Computed values

Q: What does DFT-r2SCAN give for monoclinic Li<sub>2</sub>IrO<sub>3</sub> (space group C2/c)?
A: The average Bader volume of Li is 2.8 Å3, the average Bader volume of Ir is 11.9 Å3 and the average Bader volume of O is 11.9 Å3.

Task: estimate the DFT-r2SCAN result for triclinic Tl<sub>3</sub>Np<sub>2</sub>O<sub>7</sub> (space group P-1).
Answer: Np–O nearest-neighbor distance 1.89 Å and Tl–O nearest-neighbor distance 2.61 Å

Task: estimate the DFT-r2SCAN result for tetragonal Sr<sub>5</sub>Cu<sub>2</sub>Ga (space group I4/mcm).
Answer: magnitude of the Ga quadrupole coupling constant 2.03 MHz and highest ν<sub>NQR</sub>(Ga) 1.01 MHz

Task: estimate the r²SCAN shifted to the HSE06 gap with spin–orbit coupling result for K2AtBr5 (space group P-1).
Answer: refractive index at 589 nm 2.96

Q: What does r²SCAN+rVV10 with HSE06 band edges give for Pnnm FeP2(001) on Pbca ZnAs(001)?
A: The valence-band offset (film minus the substrate) is -0.48 eV and the conduction-band offset (film minus the substrate) is 0.15 eV.

Q: What does DFT-r2SCAN give for monoclinic BaIn<sub>2</sub>O<sub>4</sub> (space group P2<sub>1</sub>/m)?
A: The hole polaron effective mass is 8.2 m_e.

Task: estimate the r²SCAN+rVV10 result for monoclinic Ba<sub>6</sub>IrS<sub>2</sub>I<sub>3</sub> (space group C2/m).
Answer: mean energy of the filled iodine 5p states measured from the valence band edge -5.22 eV

Task: estimate the HSE06 with spin–orbit coupling result for sulvanite-type Cu3VTe4 (space group P-43m).
Answer: relaxation-time-normalized electrical conductivity of the undoped crystal at 600 K 0.00067 ×10¹⁸ per Ω m s and relaxation-time-normalized electrical conductivity of the undoped crystal at 900 K 0.032 ×10¹⁸ per Ω m s